First-principles data

Within DFT-HSE06, Hf2 N2 Sn1 Ti1 Zn2 in Amm2, #38 is found to have an electronic density of states near the Fermi level (within about 0.4 eV) of 0.418 states/eV per atom.